Simulation summary

With RPBE, we obtain for LiTl2GaF6 (space group Fm-3m) (compare: mixture) a V_RPBE of 15.89 Å³/atom and a RPBE formation energy of -2.299 eV/atom.

Calculations on La2ZrO5 (space group C2/m) with DFT-PBE yield a crystal density of 5.61 g/cc, a ΔE vs. competing phases of 19 meV per atom and an atomization energy per atom of 7.24 eV/atom.

With r2SCAN+U+rVV10, we obtain for cubic perovskite strontium manganite a crystal density of 5.83 g/cc and a ΔE vs. competing phases of 31 meV per atom.

With DFT-HSE06, we obtain for ThHfO4 (space group I41/a) an enthalpy of formation of -3.76 eV/atom.

Calculations on EuOS (space group Cmce) with DFT-PBEsol yield a f → unoccupied band transition energy within Hubbard-I of 8.2 eV.

With DFT-r2SCAN, we obtain for HgPt3O6 (space group Cmmm) an enthalpy of formation of -0.63 eV/atom.

Calculations on Ca2Zn3Al (space group R-3m) with DFT-PBE yield a cell volume per atom of 20.5 Å³/atom.

Calculations on Pb2ScNbO6 (space group Cm) with r2SCAN+rVV10 yield an enthalpy of formation of -2.57 eV/atom.

Calculations on Zr7Zn2Te2 (space group Imm2) with DFT-r2SCAN yield a magnetization M of 0.00 Bohr magnetons per atom.

Calculations on FeGa2Se4 (space group I-42m) with DFT-r2SCAN yield a maximum magnetic moment on an individual atom of 3.31 μ_B, a magnetisation μ0M of 0.00 T and an energy of the lowest non-ferromagnetic order relative to the ferromagnetic state of -20 meV per magnetic atom.

With r2SCAN+rVV10, we obtain for Na2CaZn3As4 (space group P2_1/m) an enthalpy of formation of -0.63 eV/atom.

With HSE06+D3, we obtain for Li2NbSe2Br (space group R-3m) a magnetization M of 0.00 Bohr magnetons per atom.